DFT results

[TASK] SrBa2SO6 in Fm-3m (remark: doubtful): hole mass (harmonic mean over directions) = 2.691 m_e